First-principles data

BaIn6Al2 [P4/mmm]
functional: r²SCAN
remark: doubtful: the k-mesh, or the interpolation on it, may be too coarse
lattice constant a: 4.723 Å
lattice constant c: 10.76 Å

Ni4Pt4Cu [I4/mmm], -1.5% biaxial strain in the (110) plane
functional: GGA-PBEsol
lattice constant a: 7.933 Å
lattice constant c: 3.614 Å
density: 15.76 g/cm³
mean distance to the nearest neighbour: 2.546 Å
shortest distance from Cu to its first shell of neighbours: 2.570 Å
longest distance from Cu to its first shell of neighbours: 2.718 Å

Al3B4N4P3 [R3m]
functional: r²SCAN+rVV10
lattice constant a: 2.951 Å
lattice constant c: 59.91 Å
density: 3.011 g/cm³
mean distance to the nearest neighbour: 1.794 Å

Ir8Ni [I4/mmm], at 5 GPa
functional: r²SCAN
lattice constant a: 8.069 Å
lattice constant c: 3.807 Å
density: 21.39 g/cm³
mean distance to the nearest neighbour: 2.687 Å
shortest distance from Ni to its first shell of neighbours: 2.685 Å
longest distance from Ni to its first shell of neighbours: 2.692 Å